Computed values

ordered In0.25Al0.75Sb in P-43m by WC => cell volume per atom 31 Å³/atom